{"compound": "TaPd₂", "space_group": "Immm, no. 71", "system": "uniaxial [001] strain of -2.25%", "method": "GGA-PBEsol", "lowest zone-centre optic mode frequency (negative when imaginary) [cm-1]": 118.1}
{"compound": "LiAuO2", "space_group": "C2/m", "method": "GGA-PBEsol", "lowest zone-centre optic mode frequency (negative when imaginary) [cm-1]": -111.7, "average high-frequency dielectric constant": 5.905, "photon energy at which the absorption coefficient reaches 10 μm⁻¹ [eV]": 2.076, "power reflection coefficient at 589 nm [%]": 27.95, "n(589 nm)": 3.151, "k at 589 nm": 0.511}
{"compound": "Gd₃Te₂Se", "space_group": "P3̄m1, no. 164", "method": "PET-OMat-S (machine-learned potential)", "remark": "not the ground state", "lowest zone-centre optic mode frequency (negative when imaginary) [cm-1]": 66.20}
{"compound": "La3AuS6", "space_group": "P-1", "system": "-3.6% biaxial strain in the (001) plane", "method": "PBE0", "lowest zone-centre optic mode frequency (negative when imaginary) [cm-1]": 48.42}
{"compound": "ScRh₂NiB", "space_group": "P4/mmm, no. 123", "method": "GGA-PBEsol", "lowest zone-centre optic mode frequency (negative when imaginary) [cm-1]": 109.6}
{"compound": "Pb₂CdSe₂Te", "space_group": "P3̄m1, no. 164", "method": "r²SCAN", "lowest zone-centre optic mode frequency (negative when imaginary) [cm-1]": 33.07}
{"compound": "Zr₄IrGa", "space_group": "I422, no. 97", "method": "PET-OMat-S (machine-learned potential)", "lowest zone-centre optic mode frequency (negative when imaginary) [cm-1]": 60.68}
{"compound": "Ga₅AlP₄As₂", "space_group": "P3m1, no. 156", "method": "GFN1-xTB (tight binding)", "lowest zone-centre optic mode frequency (negative when imaginary) [cm-1]": 33.21}